DFT results

| Formula | Space group | Case | Functional | Remark | Result | expt. |
|---|---|---|---|---|---|---|
| ZnCdHg₂S₃Se | #25 | - | PET-MAD-S 1.6 (machine-learned potential) | - | heat of formation -0.6 eV per atom | - |
| ordered Si₀.₅Ge₀.₅ | #156 | neutral Si-on-Ge antisite (next to 3 Ge and 1 Si), 32-atom cell, Ge-rich | DFT (PBE) | doubtful: it includes the strain energy of another functional's geometry | defect formation energy -0.2 eV | - |
| Ti₃Co₃Ge₂Si | #143 | substitutional Sb on the Ge site (next to 3 Co and 6 Ti), 1 in 6 | MACE-MPA-0 (machine-learned potential) | - | substitution energy E_sub 0.9 eV | - |
| Pb₂SnCd₂S₅ | #160 | (112̄0) facet, 6.0 Å film | DFT-LDA | - | E_vac − E_CBM 4.6 eV | - |
| B20 CoSi | - | neutral B interstitial defect, 32-atom cell, Si-rich | r²SCAN+rVV10 | - | defect formation energy 3.4 eV | - |
| Lu₂Si₄TaNbO₁₆ | #115 | neutral O vacancy (site 1 of 4), 24-atom cell | HSE06@PBE | - | calculated energy gap between occupied and unoccupied states 2.170 eV | - |
| Cu₅NiO₈ | #166 | - | DFT (PBEsol) | doubtful: it includes the strain energy of another functional's geometry | mixing energy relative to Ni₃O₄ and Cu₃O₄ in the Fd3̄m structure -41.46 meV atom⁻¹ | - |
| cubic perovskite KZnF₃ | - | - | DFT-LDA | - | calculated band gap 3.5 eV | - |
| Ga₃Al₂PSb₂As₂ | #8 | - | PET-OMat-S (machine-learned potential) | - | aggregate compressional wave velocity VP 4.803 km/s; shear sound speed (polycrystalline) 2.802 km/s; Debye temperature from elastic constants 314.5 K | - |
| SnCu | - | (101̄0)-oriented slab, about 7 Å thick, with Au for the outermost Sn | DFT (PBE) | - | WF 4.9 eV | - |
| Mg3Zn2O5 | Immm | - | DFT (PBE) | - | heat of formation -2.1 eV per atom | - |
| B4 ZnO | - | - | PBE+D3 | - | calculated band gap 0.8 eV | band gap 3.37 eV (wurtzite) |
| InAlAsSb | #156 | neutral Sb-on-As antisite (next to 4 In), 36-atom cell, from the pure elements | DFT (r2SCAN) | - | defect formation energy 0.4 eV | - |
| Ag₃Cu₅O₄ | #10 | neutral Cu vacancy (8-fold site), 24-atom cell | DFT (PBE) | - | mean radial shift ⟨Δr⟩ of the defect's first neighbours (negative if inward) 0.011 Å; largest displacement magnitude among host-lattice atoms 0.086 Å | - |
| Fe₅CoNi₂ | #35 | (010) facet, 5.8 Å film | MACE-MPA-0 (machine-learned potential) | - | E_surf 2.3 J/m2 | - |
| CaNi4PbSi2 | P-6m2 | - | DFT (PBEsol) | - | DOS near EF (about ±0.4 eV) 0.589 states/eV per atom | - |
| TiHfCN | #119 | - | DFT (r2SCAN) | - | lattice parameter a 4.447 Å; c 8.921 Å | - |
| Na₃Cu₂F₅ | #139 | - | PET-MAD-S 1.6 (machine-learned potential) | - | heat of formation -2.2 eV per atom | - |
| ordered Zr₀.₅Ti₀.₅O₂ | #4 | - | MACE-MPA-0+D3(BJ) (machine-learned potential) | - | heat of formation -3.4 eV per atom | ZrTiO4 (Pbcn): formation enthalpy -2024.1 kJ/mol (298 K) |
| ScGaS₃ | #156 | two-dimensional crystal, 1 layer | PBE+D3(BJ) | - | cleavage energy 0.4 J/m2 | - |
| RbSbF₆ | #148 | (112̄0) facet, 3.9 Å film | DFT-LDA | - | E_vac − E_CBM 4.3 eV | - |
| corundum-type In₂O₃ | #167 | (0001) facet, 7.4 Å film | MACE-MPA-0 (machine-learned potential) | - | E_surf 1.1 J/m2 | - |
| Li₄WO₄ | #87 | (101) facet, 8.8 Å film | DFT (PBE) | - | E_surf 0.3 J/m2 | - |
| YAg4In | F-43m | neutral In vacancy, 24-atom cell | DFT-LDA | doubtful | DOS near EF (about ±0.4 eV) 0.388 states/eV per atom | - |